Simulation summary

Formula & Symmetry & Case & Method & Result \\
\hline
WC & P-6m2 & one added atom of tin, on a C site, having kicked out the C atom & r2SCAN meta-GGA & Bader charge on Sn -0.02 e; magnetic moment on the Sn atom 0 μ_B; trace of the relaxation volume tensor 26.6 Å^3; shortest Sn-W interatomic distance 2.44 Å; shortest Sn-C interatomic distance 2.81 Å \\
MoP & P-6m2 & point defect Sn_P & r2SCAN meta-GGA & Bader charge on Sn 0.07 e; magnetic moment on the Sn atom 0 μ_B; trace of the relaxation volume tensor 10.2 Å^3; shortest Sn-Mo interatomic distance 2.61 Å; shortest Sn-P interatomic distance 3.14 Å \\